Crystal; Symmetry; Method; Conduction-band effective mass [m_0]
Br₈PaSrTl₂; P2/m; r2SCAN+rVV10; 9.90
Bi₂CaCdCs₂; P4̄m2; r2SCAN+rVV10; 0.12
Ag₂KO₆Se₂; P1̄; DFT (r2SCAN); 17.00
ordered CaAs₀.₅P₀.₅; P3m1; r2SCAN+rVV10; 0.18
Br₂CaI₂Na₂; C2/m; r2SCAN+rVV10; 0.68
C9H6FeO8; P-1; r2SCAN+rVV10; 42.00
AlCuMg₁₄O₁₆; P4/mmm; DFT (r2SCAN); 0.37
C12H12N4O4Zn; P-1; r2SCAN+rVV10; 5.80
C₉H₇I₂Mo; P1̄; r2SCAN+rVV10; 2.90
CrGe₂S₁₄Y₆; P1; DFT (r2SCAN); 7.90
Ga₂Se₂Te; Cc; r2SCAN+rVV10; 0.15
C₁₁H₁₁ClN₂O; P2₁; r2SCAN+rVV10; 10.00
BaSrPBr; R3m; r2SCAN+rVV10; 0.48
AlCoCuO₄; P4₁22; r2SCAN+U; 2.70
CaCd₃F₁₂Rb₄; Im3̄m; DFT (r2SCAN); 0.53
CoCuO₄Tl₂; Fddd; r2SCAN+U+rVV10; 1.20